HSE06 ΔSCF on r2SCAN geometries run on amorphous In-Zn-O with In:Zn = 2:1, In atom (neighbours O at 2.06, 2.07, 2.14, 2.19 and 2.23 Å; nearest metal Zn at 3.04 Å; 2.48 Å from the defect) at an O vacancy (charge +2; the missing O was bonded to 3 In; nearest metals In at 2.0 Å, In at 2.5 Å, In at 3.4 Å, In at 3.5 Å and In at 3.7 Å) (remark: not checked against measurements; a learned potential made the glass; without the cell's charged background, about 0.2 eV higher per unit of positive charge) finished: In 3d binding energy relative to the average for indium in the defect-free film = 0.14 eV
HSE06 ΔSCF on r2SCAN geometries run on amorphous InGaZnO4 (cooled at 3 K/ps), nearest metal to an H on metal at an O vacancy holding one H (charge -1; with two electrons trapped on metals) (remark: not checked against measurements; a learned potential made the glass; without the cell's charged background, about 0.2 eV higher per unit of positive charge; some sites may ionize in a larger cell; most sites are probably less stable than at charge +1) finished: In 3d ⟨ΔEb⟩ over 6 In sites (zero at the mean In binding energy of the film without defects) = -0.12 eV, min. ΔBE(In 3d) (6 In sites, vs. mean In BE of the defect-free film) = -0.60 eV, In 3d chemical shift with respect to the average In 3d binding energy in the defect-free film, highest of 6 sites where that atom is indium = 0.23 eV
HSE06 ΔSCF on r2SCAN geometries run on amorphous multicomponent oxide with In, Ga and Zn cations in a mole ratio of 2:3:1, In atom (neighbours O at 2.13, 2.18, 2.22, 2.25 and 2.41 Å; H at 1.90 Å; nearest metal Zn at 3.20 Å; 1.9 Å from the defect) at interstitial H (charge -1; as H on metal; nearest metals In at 1.9 Å, In at 2.0 Å, Ga at 3.0 Å, Ga at 3.2 Å and In at 3.4 Å) (remark: not checked against measurements; a learned potential made the glass; the structure isn't a minimum in HSE06; usually not the lowest form at this charge; without the cell's charged background, about 0.2 eV higher per unit of positive charge) finished: In 3d binding energy relative to the average for indium in the defect-free film = 0.01 eV
r2SCAN ΔSCF run on amorphous In-Ga-O with In:Ga = 3:1, In atom (neighbours O at 2.06, 2.13, 2.14 and 2.32 Å; H at 1.95 Å; nearest metal In at 3.33 Å; 1.95 Å from the defect) at interstitial H (charge -1; as H on metal; nearest metals In at 2.0 Å, In at 2.1 Å, In at 2.1 Å, In at 2.4 Å and In at 4.0 Å) (remark: not checked against measurements; a learned potential made the glass; usually not the lowest form at this charge; without the cell's charged background, about 0.2 eV higher per unit of positive charge) finished: In 3d binding energy relative to the average for indium in the defect-free film = 0.18 eV
r2SCAN ΔSCF run on amorphous In-Ga-Zn oxide (In:Ga:Zn = 1:3:6), metal with a share of the trapped electrons at an O vacancy (charge 0) (remark: not checked against measurements; a learned potential made the glass; some sites may ionize in a larger cell) finished: In 3d ⟨ΔEb⟩ over 5 In sites (zero at the mean In binding energy of the film without defects) = -0.30 eV, min. ΔBE(In 3d) (5 In sites, vs. mean In BE of the defect-free film) = -0.73 eV, In 3d chemical shift with respect to the average In 3d binding energy in the defect-free film, highest of 5 sites where that atom is indium = 0.14 eV, In 3d ΔBE spread (1σ over the 5 selected sites that are In) = 0.35 eV
HSE06 ΔSCF on r2SCAN geometries run on In2O3 with an amorphous structure, In atom (with a share of the trapped electrons; neighbours O at 2.09, 2.14, 2.14 and 2.28 Å; nearest metal In at 3.08 Å; 1.81 Å from the defect) at an O vacancy with one H 3.8 Å away (charge -1; as H on metal; the missing O was bonded to 3 In; the metals nearest to the vacant site are In at 1.8 Å, In at 1.9 Å, In at 2.2 Å, In at 3.5 Å and In at 3.5 Å) (remark: not checked against measurements; a learned potential made the glass; it may ionize in a larger cell; metals trap two of the electrons, and in HSE06 such forms are almost never as stable as charge +1; without the cell's charged background, about 0.2 eV higher per unit of positive charge) finished: In 3d binding energy relative to the average for indium in the defect-free film = -0.28 eV
HSE06 ΔSCF on r2SCAN geometries run on amorphous In-Zn oxide (In:Zn = 5:1), In atom (neighbours O at 2.05, 2.06, 2.15, 2.15 and 2.24 Å; nearest metal In at 3.20 Å; 2.44 Å from the defect) at an O vacancy (charge +2; the missing O was bonded to 2 In and 2 Zn; nearest metals Zn at 2.3 Å, In at 2.4 Å, In at 2.4 Å, Zn at 2.7 Å and In at 3.8 Å) (remark: not checked against measurements; a learned potential made the glass; without the cell's charged background, about 0.2 eV higher per unit of positive charge) finished: In 3d binding energy relative to the average for indium in the defect-free film = 0.47 eV
HSE06 ΔSCF on r2SCAN geometries run on amorphous multicomponent oxide with In, Ga and Zn cations in a mole ratio of 3:2:1, In atom (neighbours O at 2.10, 2.13, 2.14 and 2.34 Å; H at 1.77 Å; nearest metal Zn at 2.93 Å; 1.77 Å from the defect) at an O vacancy holding one H (charge -1; as H on metal; the missing O was bonded to 2 In, 1 Ga and 1 Zn; nearest metals Ga at 1.6 Å, In at 2.1 Å, In at 2.2 Å, Zn at 2.9 Å and Zn at 3.0 Å) (remark: not checked against measurements; a learned potential made the glass; it may ionize in a larger cell; metals trap two of the electrons, and in HSE06 such forms are almost never as stable as charge +1; without the cell's charged background, about 0.2 eV higher per unit of positive charge) finished: In 3d binding energy relative to the average for indium in the defect-free film = -0.40 eV
LAK ΔSCF on r2SCAN geometries run on amorphous multicomponent oxide with In, Ga and Zn cations in a mole ratio of 2:1:3, In atom (neighbours O at 2.08, 2.19, 2.20, 2.28, 2.29 and 2.48 Å; nearest metal Zn at 3.05 Å), defect-free, melt-quenched sample 6 (remark: not checked against measurements; a learned potential made the glass) finished: In 3d binding energy relative to the average for indium in the defect-free film = 0.28 eV
HSE06 ΔSCF on r2SCAN geometries run on amorphous In-Ga-Zn oxide (In:Ga:Zn = 3:1:1), In atom (neighbours O at 2.04, 2.08, 2.15, 2.32 and 2.37 Å; nearest metal Zn at 3.09 Å; 2.16 Å from the defect) at an O vacancy (charge +2; the missing O was bonded to 4 In; nearest metals In at 2.2 Å, In at 2.4 Å, In at 2.5 Å, In at 2.8 Å and Zn at 3.3 Å) (remark: not checked against measurements; a learned potential made the glass; includes a lasting rearrangement of the glass; without the cell's charged background, about 0.2 eV higher per unit of positive charge) finished: In 3d binding energy relative to the average for indium in the defect-free film = 0.34 eV
PBEsol ΔSCF on HSE06 geometries run on amorphous Al2O3 on amorphous InGaZnO4, In atom (bonded to 5 O at 2.07 to 2.37 Å and 1 N at 2.29 Å; bonded to the added N; 0.5 Å into the amorphous Al2O3 from the interface) at an O vacancy with added N (charge +5; 1.8 Å into the amorphous Al2O3 from the interface) in a stack (remark: atoms' shifts narrowly missed their lab check; one small model of the interface; includes a wider rearrangement of the stack; an unsure alignment; atoms move off their sites; a final state kept from drawing electrons into an empty level) finished: In 3d BE shift vs. the same atom without the defect = 1.09 eV, In 3d initial-state shift referenced to the same atom without the defect = 1.17 eV, In 3d ΔBE, final-state part (with defect minus without, same atom) = -0.08 eV
HSE06 ΔSCF on r2SCAN geometries run on amorphous In-Zn oxide (In:Zn = 1:1), In atom (with a share of the trapped electrons; neighbours O at 2.07, 2.15, 2.31 and 2.58 Å; nearest metal In at 2.67 Å; 2.65 Å from the defect) at interstitial H (charge -1; as a hydroxyl; nearest metals In at 2.6 Å, Zn at 2.6 Å, In at 2.6 Å, In at 2.9 Å and Zn at 2.9 Å) (remark: not checked against measurements; a learned potential made the glass; metals trap two of the electrons, and in HSE06 such forms are almost never as stable as charge +1; includes a lasting rearrangement of the glass; without the cell's charged background, about 0.2 eV higher per unit of positive charge) finished: In 3d binding energy relative to the average for indium in the defect-free film = -0.09 eV